First-principles data

[constrained RPA (on r2SCAN's bands without spin)] Sr6ZrTi3Tc2O18 (C2/m), bands: r2scan: constrained-RPA on-site interaction U for the frontier d manifold = 2.1 eV, J_H (cRPA, frontier d bands) = 0.24 eV, cRPA U/W ratio of the frontier d bands = 1.95, ion-to-ion electron-transfer cost over the orbitals' spread due to hopping = 2.23